First-principles data

AgHg2I5 [P1], neutral I interstitial, 32-atom cell; GGA-PBEsol; largest displacement magnitude among host-lattice atoms 2.243 angstrom
Hf₂ZrS₂Se₄ [P3̄m1], tantalum incorporated on the zirconium sublattice, 1/4 substitution; HSE06+D3(BJ) (remark: doubtful); net spin magnetization integrated over the cell 0.500 μB; maximum site-projected spin moment 0.143 μB
In4GaAs3Sb2 [Cm], (010) surface, 8.7 Å film; PBEsol+D3(BJ); electron affinity (EA) 3.8 eV
Ir₂AuTe₄ [Fd3̄m], phosphorus incorporated on the tellurium sublattice, 1/32 substitution; r²SCAN; density of states within about 0.4 eV of the Fermi energy 0.373 states/eV per atom
Ta₄Cr₂C₃ [P3m1], hafnium incorporated on the tantalum sublattice (site 4 of 4), 1/16 substitution; r²SCAN; density of states within about 0.4 eV of the Fermi energy 0.423 states/eV per atom
Ta₂ReS₅Se [Cm], isolated sheet, 2-layer-thick film; rev-vdW-DF2; density of states within about 0.2 eV of the Fermi energy 0.409 states/eV per atom
TiNb2Sn [F-43m]; MACE-MPA-0 (machine-learned potential); K_0 161 GPa
CdZn2HgSe3Te [Cm]; GGA-PBEsol; transverse sound velocity v_t of the polycrystalline aggregate 1.760 km/s; elastic-constant Debye temperature T_D 196.8 K
Ti4MoBi [C2/m], (110) surface, 12.9 Å film; HSE; computed band gap E_g 0.0 eV
Mn₂SnF₆ (112̄0) surface [P3̄1m], d_slab = 5.5 Å; HSE; computed band gap E_g 4.6 eV
Ca3SnPb2Hg3O6Cl6 [Cm]; r²SCAN; formation energy -1.7 eV/atom
alpha-TiCr₂, lutetium incorporated on the titanium sublattice, 1/8 substitution; PET-OMat-S (machine-learned potential); substitution energy 1.5 eV